DFT results

Q: What does r2SCAN give for Ni9Zn2Sb in P4/mmm?
A: The largest spin moment within a sphere is 0.58 μB.

Task: estimate the r2SCAN result for V$_4$CrFe in C2/m, No. 12.
Answer: largest spin moment within a sphere 1.57 μB

Q: What does r2SCAN+rVV10 give for C$_4$H$_6$BCrF$_5$N$_2$ in C2/c, No. 15?
A: The largest spin moment within a sphere is 2.98 μB, the mean spin splitting in the top 1 eV of filled states is 0.001 eV, the mean spin splitting in the bottom 1 eV of empty states is 0.039 eV and the best other order less best altermagnet is 0.0 meV per magnetic atom.

Q: What does r2SCAN+U give for CoGaCrO4 in P4122?
A: The largest spin moment within a sphere is 2.60 μB, the mean spin splitting in the top 1 eV of filled states is 0.053 eV, the mean spin splitting in the bottom 1 eV of empty states is 0.049 eV and the best other order less best altermagnet is 3.3 meV per magnetic atom.

Task: estimate the r2SCAN+U+rVV10 result for Cs$_3$NaV$_2$Br$_9$ in C2/m, No. 12.
Answer: largest spin moment within a sphere 2.22 μB

Q: What does r2SCAN+U give for FeAu2ScO6 in C2/c?
A: The largest spin moment within a sphere is 3.90 μB.

Q: What does r2SCAN give for Ce$_2$Al$_2$Sn in Cmcm, No. 63?
A: The largest spin moment within a sphere is 1.19 μB.

Q: What does r2SCAN+U+rVV10 give for Fe$_3$Sb$_2$O$_4$Br$_4$ in Cmce, No. 64?
A: The largest spin moment within a sphere is 3.30 μB, the mean spin splitting in the top 1 eV of filled states is 0.008 eV, the mean spin splitting in the bottom 1 eV of empty states is 0.001 eV and the best other order less best altermagnet is 0.2 meV per magnetic atom.

Q: What does r2SCAN+U give for CuRuTaO$_6$ in Pc, No. 7?
A: The largest spin moment within a sphere is 1.45 μB and the best other order less best altermagnet is -8.5 meV per magnetic atom.

Task: estimate the r2SCAN+rVV10 result for CsGdBeTe$_3$ in Cmcm, No. 63.
Answer: largest spin moment within a sphere 7.01 μB and best other order less best altermagnet -0.9 meV per magnetic atom

Task: estimate the r2SCAN+U result for Co$_2$MnTi$_3$(PO$_4$)$_6$ in P1, No. 1.
Answer: largest spin moment within a sphere 4.13 μB

Q: What does r2SCAN+U give for BaSrFe$_4$O$_8$ in Imm2, No. 44?
A: The largest spin moment within a sphere is 3.66 μB and the best other order less best altermagnet is -68 meV per magnetic atom.